Computed values

YTiZr6Cu4 (space group I4mm) | MACE-MPA-0 (machine-learned potential) | polycrystalline shear modulus in the Voigt-Reuss-Hill approximation: 31.09 GPa | E_VRH: 84.00 GPa | elastic stiffness c11: 133.7 GPa | elastic stiffness c12: 69.08 GPa | elastic stiffness c13: 81.30 GPa | elastic stiffness c33: 114.6 GPa
silicon(IV) sulfide (space group C2/m) | SOGGA | polycrystalline shear modulus in the Voigt-Reuss-Hill approximation: 53.16 GPa | E_VRH: 129.3 GPa | polycrystalline Poisson's ratio ν (Hill average): 0.216 | polycrystalline longitudinal elastic wave velocity vl: 6.899 km/s | shear sound speed (polycrystalline): 4.153 km/s
ScZr2In3 (space group Cmmm) | MACE-MPA-0 (machine-learned potential) | polycrystalline shear modulus in the Voigt-Reuss-Hill approximation: 44.64 GPa | E_VRH: 114.2 GPa | polycrystalline Poisson's ratio ν (Hill average): 0.280 | polycrystalline longitudinal elastic wave velocity vl: 4.527 km/s | shear sound speed (polycrystalline): 2.504 km/s | Debye temperature derived from elastic moduli: 295.4 K
K2CuAgHf2O6 (space group Amm2) | SevenNet-0 (machine-learned potential) | polycrystalline shear modulus in the Voigt-Reuss-Hill approximation: 26.87 GPa | E_VRH: 68.64 GPa | polycrystalline Poisson's ratio ν (Hill average): 0.277 | polycrystalline longitudinal elastic wave velocity vl: 3.879 km/s | shear sound speed (polycrystalline): 2.153 km/s | Debye temperature derived from elastic moduli: 278.9 K